Computed values

Within r²SCAN, a Zn atom (bonded to 4 O; 2.95 Å from the defect) at interstitial H (charge -1; as a hydroxyl; nearest metals Zn at 2.5 Å, In at 2.5 Å, Zn at 2.6 Å, In at 2.7 Å and Zn at 2.7 Å) in amorphous In-Zn-O with In:Zn = 1:3 (remark: not checked against measurements; a learned potential made the glass; it may ionize in a larger cell; metals trap two of the electrons, and in HSE06 such forms are almost never as stable as charge +1; without the cell's charged background, about 0.2 eV higher per unit of positive charge; with the core hole its sign may differ) is found to have an initial-state Zn 1s core-level binding energy shift relative to the Zn average in the defect-free film of 0.06 eV and an initial-state Zn 1s core-level binding energy shift relative to the same atom in the defect-free structure of 0.18 eV.
A Zn atom (bonded to 4 O; 3.48 Å from the defect) at an O vacancy (charge +2; the missing O was bonded to 2 Ga and 2 Zn; nearest metals Zn at 2.1 Å, Ga at 2.2 Å, Ga at 2.5 Å, Zn at 2.6 Å and Zn at 3.1 Å) in amorphous Ga-Zn-O with Ga:Zn = 1:2 was studied in r²SCAN (remark: not checked against measurements; a learned potential made the glass; includes a lasting rearrangement of the glass; without the cell's charged background, about 0.2 eV higher per unit of positive charge; with the core hole its sign may differ), where its initial-state Zn 1s core-level binding energy shift relative to the Zn average in the defect-free film equals 0.52 eV and its initial-state Zn 1s core-level binding energy shift relative to the same atom in the defect-free structure equals -0.02 eV.
A Zn atom (bonded to 4 O; 2.44 Å from the defect) (the higher in shift of 2 such) at interstitial H (charge +1; as a hydroxyl; nearest metals Zn at 2.4 Å, Zn at 2.4 Å, Zn at 2.5 Å, Zn at 2.6 Å and Zn at 2.8 Å) in amorphous Ga-Zn-O with Ga:Zn = 1:5 was studied in r²SCAN (remark: not checked against measurements; a learned potential made the glass; includes a lasting rearrangement of the glass; without the cell's charged background, about 0.2 eV higher per unit of positive charge; with the core hole its sign may differ), where its initial-state Zn 1s core-level binding energy shift relative to the Zn average in the defect-free film equals 0.22 eV and its initial-state Zn 1s core-level binding energy shift relative to the same atom in the defect-free structure equals 0.20 eV.
A Zn atom (bonded to 4 O; 2.36 Å from the defect) at interstitial H (charge -1; as H on metal; nearest metals Zn at 1.6 Å, In at 2.2 Å, Zn at 2.4 Å, Zn at 3.1 Å and In at 3.3 Å) in amorphous In-Zn-O with In:Zn = 1:2 was studied in r²SCAN (remark: not checked against measurements; a learned potential made the glass; usually not the lowest form at this charge; without the cell's charged background, about 0.2 eV higher per unit of positive charge; with the core hole its sign may differ), where its initial-state Zn 1s core-level binding energy shift relative to the Zn average in the defect-free film equals -0.28 eV and its initial-state Zn 1s core-level binding energy shift relative to the same atom in the defect-free structure equals -0.01 eV.
Within r²SCAN, a Zn atom (bonded to 4 O; 3.79 Å from the defect) at an O vacancy holding one H (charge -1; as H on metal; the missing O was bonded to 1 In, 1 Ga and 2 Zn; nearest metals Zn at 1.9 Å, Zn at 2.0 Å, Ga at 2.0 Å, In at 2.2 Å and Zn at 2.8 Å) in amorphous In-Ga-Zn oxide (In:Ga:Zn = 1:3:6) (remark: not checked against measurements; a learned potential made the glass; it may ionize in a larger cell; metals trap two of the electrons, and in HSE06 such forms are almost never as stable as charge +1; without the cell's charged background, about 0.2 eV higher per unit of positive charge; with the core hole its sign may differ) is found to have an initial-state Zn 1s core-level binding energy shift relative to the Zn average in the defect-free film of -0.16 eV and an initial-state Zn 1s core-level binding energy shift relative to the same atom in the defect-free structure of -0.14 eV.
Within r²SCAN, a Zn atom (bonded to 4 O; 1.98 Å from the defect) at an O vacancy (charge 0; the missing O was bonded to 2 In and 2 Zn; nearest metals In at 1.5 Å, Zn at 2.0 Å, In at 2.5 Å, Zn at 2.5 Å and Zn at 3.3 Å) in amorphous In-Zn-O with In:Zn = 1:5 (remark: not checked against measurements; a learned potential made the glass; includes a lasting rearrangement of the glass; with the core hole its sign may differ) is found to have an initial-state Zn 1s core-level binding energy shift relative to the Zn average in the defect-free film of 0.37 eV and an initial-state Zn 1s core-level binding energy shift relative to the same atom in the defect-free structure of 0.41 eV.
A Zn atom (bonded to 4 O; 3.23 Å from the defect) at an O vacancy holding one H (charge -1; as H on metal; the missing O was bonded to 1 In and 2 Zn; nearest metals Zn at 1.2 Å, In at 1.8 Å, Zn at 2.0 Å, Zn at 3.2 Å and Zn at 3.3 Å) in amorphous indium gallium zinc oxide with an atomic ratio of In:Ga:Zn = 2:1:3 was studied in r²SCAN (remark: not checked against measurements; a learned potential made the glass; it may ionize in a larger cell; metals trap two of the electrons, and in HSE06 such forms are almost never as stable as charge +1; without the cell's charged background, about 0.2 eV higher per unit of positive charge; with the core hole its sign may differ), where its initial-state Zn 1s core-level binding energy shift relative to the Zn average in the defect-free film equals -0.45 eV and its initial-state Zn 1s core-level binding energy shift relative to the same atom in the defect-free structure equals -0.02 eV.
A Zn atom (bonded to 5 O; 3.22 Å from the defect) at interstitial H (charge -1; as H on metal; nearest metals Ga at 1.5 Å, Ga at 2.6 Å, Ga at 2.6 Å, In at 2.9 Å and Zn at 3.2 Å) in amorphous indium gallium zinc oxide with an atomic ratio of In:Ga:Zn = 1:4:1 was studied in r²SCAN (remark: not checked against measurements; a learned potential made the glass; usually not the lowest form at this charge; includes a lasting rearrangement of the glass; without the cell's charged background, about 0.2 eV higher per unit of positive charge; with the core hole its sign may differ), where its initial-state Zn 1s core-level binding energy shift relative to the Zn average in the defect-free film equals -0.35 eV and its initial-state Zn 1s core-level binding energy shift relative to the same atom in the defect-free structure equals -0.31 eV.
Within r²SCAN, a Zn atom (bonded to 4 O; 2.44 Å from the defect) at interstitial H (charge +1; as a hydroxyl; nearest metals Zn at 2.3 Å, Zn at 2.4 Å, Zn at 2.4 Å, Zn at 2.6 Å and Ga at 3.6 Å) in amorphous Ga-Zn-O with Ga:Zn = 1:1 (remark: not checked against measurements; a learned potential made the glass; without the cell's charged background, about 0.2 eV higher per unit of positive charge; with the core hole its sign may differ) is found to have an initial-state Zn 1s core-level binding energy shift relative to the Zn average in the defect-free film of 0.03 eV and an initial-state Zn 1s core-level binding energy shift relative to the same atom in the defect-free structure of 0.14 eV.
Within r²SCAN, a Zn atom (bonded to 4 O; 3.77 Å from the defect) at interstitial H (charge +1; as a hydroxyl; nearest metals Zn at 2.5 Å, In at 2.7 Å, Zn at 3.0 Å, Zn at 3.1 Å and Ga at 3.4 Å) in underdense amorphous InGaZnO4 of density 5.24 g/cm³ (remark: not checked against measurements; a learned potential made the glass; includes a lasting rearrangement of the glass; without the cell's charged background, about 0.2 eV higher per unit of positive charge; with the core hole its sign may differ) is found to have an initial-state Zn 1s core-level binding energy shift relative to the Zn average in the defect-free film of -0.26 eV and an initial-state Zn 1s core-level binding energy shift relative to the same atom in the defect-free structure of -0.22 eV.
Within r²SCAN, a Zn atom (bonded to 4 O; 3.99 Å from the defect) at an O vacancy (charge 0; the missing O was bonded to 2 In and 1 Zn; nearest metals In at 1.5 Å, In at 1.9 Å, Zn at 2.1 Å, Zn at 3.6 Å and In at 3.6 Å) in amorphous In-Zn oxide (In:Zn = 2:1) (remark: not checked against measurements; a learned potential made the glass; includes a lasting rearrangement of the glass; with the core hole its sign may differ) is found to have an initial-state Zn 1s core-level binding energy shift relative to the Zn average in the defect-free film of 0.10 eV and an initial-state Zn 1s core-level binding energy shift relative to the same atom in the defect-free structure of 0.02 eV.
A Zn atom (bonded to 4 O; 3.37 Å from the defect) at an O vacancy holding one H (charge -1; as H on metal; the missing O was bonded to 2 Ga and 1 Zn; nearest metals Ga at 1.6 Å, Zn at 1.8 Å, Ga at 3.1 Å, Zn at 3.4 Å and Ga at 3.5 Å) in amorphous Ga-Zn oxide (Ga:Zn = 2:1) was studied in r²SCAN (remark: not checked against measurements; a learned potential made the glass; metals trap two of the electrons; without the cell's charged background, about 0.2 eV higher per unit of positive charge; with the core hole its sign may differ), where its initial-state Zn 1s core-level binding energy shift relative to the Zn average in the defect-free film equals -0.25 eV and its initial-state Zn 1s core-level binding energy shift relative to the same atom in the defect-free structure equals -0.08 eV.
Within r²SCAN, a Zn atom (bonded to 4 O; 3.82 Å from the defect) at an O vacancy holding one H (charge +1; as H on metal; the missing O was bonded to 2 In and 2 Zn; nearest metals Zn at 2.0 Å, In at 2.1 Å, In at 2.1 Å, Ga at 3.7 Å and Ga at 3.7 Å) in amorphous indium gallium zinc oxide with an atomic ratio of In:Ga:Zn = 5:1:6 (remark: not checked against measurements; a learned potential made the glass; includes a lasting rearrangement of the glass; without the cell's charged background, about 0.2 eV higher per unit of positive charge; with the core hole its sign may differ) is found to have an initial-state Zn 1s core-level binding energy shift relative to the Zn average in the defect-free film of 0.14 eV and an initial-state Zn 1s core-level binding energy shift relative to the same atom in the defect-free structure of 0.01 eV.
A Zn atom (bonded to 4 O; to 5 O without the defect; 2.38 Å from the defect) at an O vacancy (charge +2; the missing O was bonded to 1 In, 2 Ga and 1 Zn; nearest metals In at 2.0 Å, Ga at 2.3 Å, Zn at 2.4 Å, Ga at 2.4 Å and In at 2.7 Å) in amorphous indium gallium zinc oxide with an atomic ratio of In:Ga:Zn = 1:3:2 was studied in r²SCAN (remark: not checked against measurements; a learned potential made the glass; includes a lasting rearrangement of the glass; without the cell's charged background, about 0.2 eV higher per unit of positive charge; with the core hole its sign may differ), where its initial-state Zn 1s core-level binding energy shift relative to the Zn average in the defect-free film equals 0.00 eV and its initial-state Zn 1s core-level binding energy shift relative to the same atom in the defect-free structure equals 0.22 eV.